First-principles data

formula & symmetry & system & measured & functional & remark & result \\
\hline
thortveitite-type In2Ge2O7 & C2/m & -1.2% biaxial strain in the (100) plane & unstrained In2Ge2O7 (C2/m): band gap 4.43 eV & hybrid DFT (HSE06) & - & calculated direct band gap 3.982 eV; strain energy Es 2.602 meV/atom; average of the two in-plane principal stresses (tension taken as positive) -2.450 GPa \\
Mg3PN3 & P63/mmc & - & - & PET-OMat-S (machine-learned potential) & without LO-TO splitting & ω_max(Γ) 971 cm-1 \\
Ni3Mo & Pm-3n & - & - & GAM & - & relative energy vs. the Pmmn polymorph 75.08 meV/atom \\
W5Se8 & C2/m & - & - & DFT (r2SCAN) & - & volume 19.8 Å^3/atom \\
Au3PO6 & Cmmm & - & - & MS-B86bl & doubtful & DOS within ~0.2 eV of EF 0.267 states/eV per atom \\
ordered Zr1.5Ti0.5HfGe2 & Amm2 & - & - & TM & doubtful: it includes the strain energy of another functional's geometry & ΔEf -0.89 eV atom⁻¹ \\
Al2Mg2Se5 & P-3m1 & +1.5% shear strain between [1-100] and [0001] & - & HSE06+D3 & - & calculated direct band gap 2.202 eV; reciprocal of the direction-averaged inverse hole effective mass 0.663 m_e; strain energy Es 0.117 meV/atom; τ 0.116 GPa \\
TiMnSb2 & P-3m1 & spins parallel & - & DFT (LDA) & - & DOS within ~0.4 eV of EF 0.938 states/eV per atom; degree of spin polarisation around EF -7.07 %; highest spin magnetic moment among all atomic sites 2.769 μB \\